1. HfZrTi2O8 (I-4): DFT (PBEsol) me* 4.95 m0
2. Al4As3P (P-43m): DFT-LDA me* 0.30 m0
3. In3AlGa2Zn3O12 (Cm): PBE+D3 me* 0.20 m0
4. ZrGeO4 (Cmmm): DFT (PBEsol) me* 0.37 m0
5. ZnSiO3 (C2/m): r2SCAN meta-GGA me* 0.35 m0
6. NaLiTiMoO6 (R3): revPBE me* 1.41 m0
7. InAlO3 (R3c): RPBE me* 0.28 m0
8. NaNbO3 (R3c): DFT (PBEsol) me* 0.82 m0